Computed values

- chlorine-covered germanium (110) surface, neutral As atom on Ge's site, lateral cell area of 1.36 nm²: rev-vdW-DF2//r²SCAN+rVV10 (remark: r2SCAN+rVV10 missed its lab check; includes the strain of a crowded layer; its electronic state is in doubt) segregation energy from the sixth atomic layer to the third atomic layer, negative if favourable -0.13 eV